Si3N4/GaN system (polar GaN orientations), N atom (bonded to 3 Ga at 1.84 to 1.85 Å; 0.0 Å from the defect's centre; 0.9 Å into the GaN from the interface at the N face (000-1) of GaN) at an N dangling bond (backed by three Ga) (charge -1; 0.9 Å into the GaN from the interface at the N face (000-1) of GaN) in a stack by HSE06 hybrid DFT (remark: one small model of the interface) -> ground-state intrinsic atomic orbital charge q_IAO of N -0.93 e
amorphous HfO2 on amorphous InGa3Zn2O8, added N atom (bonded to 1 N at 1.25 Å, 1 O at 1.25 Å and 1 Hf at 2.26 Å; 0.2 Å into the amorphous HfO2 from the interface) at an O vacancy with 2 N in place of 2 O beside it (charge +6; 0.5 Å into the amorphous InGa3Zn2O8 from the interface) in a stack by HSE06 hybrid DFT (remark: one small model of the interface; includes a wider rearrangement of the stack; an unsure alignment; atoms move off their sites; the defect has rebonded away from its first site) -> ground-state intrinsic atomic orbital charge q_IAO of N 0.23 e
Si3N4/Al0.25Ga0.75N system (polar Al0.25Ga0.75N orientations), N atom (bonded to 2 Al at 1.76 to 1.83 Å and 1 Ga at 1.89 Å; 2.8 Å from the defect's centre; 1.2 Å into the Al0.25Ga0.75N from the interface at the N face (000-1) of Al0.25Ga0.75N) at an N vacancy (charge +3; 3.3 Å into the Al0.25Ga0.75N from the interface at the N face (000-1) of Al0.25Ga0.75N) in a stack by HSE06 hybrid DFT (remark: one small model of the interface) -> ground-state intrinsic atomic orbital charge q_IAO of N -1.03 e
HfO2/SiO2 on strained Si0.75Ge0.25(001) with the in-plane lattice constant of Si, added N atom (bonded to 3 Si at 1.81 to 1.84 Å; 2.6 Å into the Si0.75Ge0.25 from the Si0.75Ge0.25/SiO2 interface at the channel's upper face) at N on Si's site with added H (charge 0; 3.2 Å into the Si0.75Ge0.25 from the Si0.75Ge0.25/SiO2 interface at the channel's upper face) in a stack by HSE06 hybrid DFT (remark: one small model of the interface; the alloy is an ordered stand-in) -> ground-state intrinsic atomic orbital charge q_IAO of N -0.96 e
a-Al2O3/a-InGaZn4O7 stack, added N atom (bonded to 2 O at 1.33 to 1.34 Å and 1 Zn at 2.00 Å; 1.7 Å into the amorphous InGaZn4O7 from the interface) at an O vacancy with added N (charge +4; spin moment 1 μB; 1.7 Å into the amorphous InGaZn4O7 from the interface) in a stack by HSE06 hybrid DFT (remark: one small model of the interface; includes a wider rearrangement of the stack; atoms move off their sites) -> ground-state intrinsic atomic orbital charge q_IAO of N -0.03 e
amorphous SiO2 on amorphous InGaZnO4 (model 2), added N atom (bonded to 2 Ga at 1.91 to 1.95 Å, 1 Zn at 1.95 Å and 1 In at 2.17 Å; 2.2 Å into the amorphous InGaZnO4 from the interface) at an O vacancy with added N (charge -1; 2.2 Å into the amorphous InGaZnO4 from the interface) in a stack by HSE06 hybrid DFT (remark: one small model of the interface; includes a wider rearrangement of the stack) -> ground-state intrinsic atomic orbital charge q_IAO of N -1.12 e
Si3N4 on Si(001), N atom (bonded to 3 Si at 1.73 to 1.74 Å; 2.8 Å from the defect's centre; 3.7 Å into the amorphous Si3N4 from the other interface) at an N vacancy (charge 0; spin moment 1 μB; 4.3 Å into the amorphous Si3N4 from the interface) in a stack by HSE06 hybrid DFT (remark: one small model of the interface) -> ground-state intrinsic atomic orbital charge q_IAO of N -1.11 e